Simulation summary

- α-cristobalite SiO₂(101) with a single-silanol density of 4.9 nm⁻², band of the O-H stretch of hydrogen-bonded OH bonded to Si (the lower in wavenumber of 2 such; one mode per cell) at the reacting site after the step O-H* + RuCpEt(CO)2 → O-Ru(C5H5)(CO)2* + C2H6, supercell cross-section 1.6 nm²: r2SCAN+rVV10 (remark: the product may have lower forms) mean length of the stretching bonds 0.980 Å, Cartesian force constant between the bond's two atoms (along the bond) 42.2 eV/Å², hydrogen-bond length from H to O 2.02 Å
- amorphous InGaZnO₄ surface with 6.9 OH groups per nm², band of the Ga-O stretch of O bonded to Ga and Si (mixed with the antisymmetric Si-O stretch of O bonded to Ga and Si; the higher in wavenumber of 2 such; one mode per cell) at the reacting site after the step O-H* + O-SiMe2(NMe2)* → (O)2SiMe2* + HNMe2 (earlier: SiMe2(NMe2)2 binds at O-H and loses NMe2 as HNMe2), supercell cross-section 1.2 nm²: rev-vdW-DF2 (remark: one small patch, and a learned potential made the glass; the product may have lower forms) mean length of the stretching bonds 1.802 Å
- β-Si₃N₄(0001) surface terminated with 6.0 NH₂ and 6.0 NH per nm², band of the Si-N stretch of NH bonded to Hf and Si (one mode per cell) at the reacting site before the step N-Hf(NH2)(NEtMe)2* + NH3 → N-Hf(NH2)2(NEtMe)* + HNEtMe (earlier: Hf(NEtMe)4 binds at N-H and loses NEtMe as HNEtMe, then NH3 replaces the grafted group's NEtMe with NH2, releasing HNEtMe), supercell cross-section 1.5 nm²: rev-vdW-DF2 mean length of the stretching bonds 1.716 Å
- bare Ru(0001), band of the antisymmetric Ru-O stretch of O bonded to C and three Ru (mixed with the skeletal bend at Ru bonded to O and 9 Ru; 2 modes per cell) at the reacting site before the step OMe* → H2C=O* + H* (earlier: OMe is adsorbed alone), 1.0 nm² cell: rev-vdW-DF2 mean length of the stretching bonds 2.153 Å
- otherwise H-covered Si(111), band of the symmetric Si-H stretch of SiH3 bonded to Si (one mode per cell) at the reacting site after the step Si2H6(g) → Si2H5* + H* (at two neighbouring top atoms (bare Si and bare Si)), 1.2 nm² cell: rev-vdW-DF2 (remark: the product may have lower forms) mean length of the stretching bonds 1.497 Å